First-principles data

| compound | space group | case | method | remark | ¹⁷O isotropic hyperfine coupling constant [MHz] | ¹⁷O anisotropic hfi parameter (A∥ − a)/2 [MHz] | e²qQ/h for ¹⁷O [MHz] | N↑ − N↓ in the atom's Voronoi cell [electrons] |
|---|---|---|---|---|---|---|---|---|
| HZO | Pc, monoclinic | Si<sub>Hf</sub>-O<sub>i</sub> pair, polar orthorhombic phase, Hf and Zr in alternate (001) planes, charge +1, spin 1/2, about C1 symmetry, nucleus: O with 1 O at 1.31 Å and 1 Si at 1.83 Å, part of the defect and with the most spin | DD-PBE0 on HSE06 geometries | this charge is never the stable one | -47.2 | -98.9 | 12.7 | 0.550 |